First-principles data

Formula  Case  Method  Remark  Quadrupole coupling C_Q of ¹⁷O [MHz]  Field-gradient asymmetry η
low-density a-InGaZnO$_4$ model with ρ = 5.24 g·cm⁻³  O atom (bonded to 2 In and 1 Ga; 3.91 Å from the defect) at interstitial H (charge -1; as H on metal; nearest metals In at 1.9 Å, In at 2.1 Å, Ga at 3.1 Å, Ga at 3.1 Å and Zn at 3.4 Å)  r²SCAN  such values missed their lab check; a learned potential made the glass; usually not the lowest form at this charge  5.83  0.36